| Formula | System | Method | Remark | Result |
|---|---|---|---|---|
| anatase (titania) | Ti vacancy defect, total magnetic moment 1 μB for q = -3 and 0 μB for q = -4 | HSE | one charge is never the lowest (negative U); such values missed their lab check | effective phonon energy (charge -3, along the -3/-4 configuration coordinate) 42 meV; relaxation energy (charge -4, from the geometry of charge -3) 1.65 eV; Huang Rhys factor (charge -4, from the geometry of charge -3) 30; effective phonon energy (charge -4, along the -3/-4 configuration coordinate) 51 meV; emission width at 0 K (electron capture at charge -3) 0.69 eV |
| bromine loss from adsorbed SiBrN(CH₃)₂ (SiBrN(CH₃)₂* → SiN(CH₃)₂* + Br*) on the Si/Ti-terminated C54-TiSi₂(131) slab with bulk axes a < b < c | - | harmonic transition-state theory on RPBE//rev-vdW-DF2 | an earlier saddle may be higher | log10 of the backward rate constant in s⁻¹ (300 °C, per site at unit coverages) 1.3 |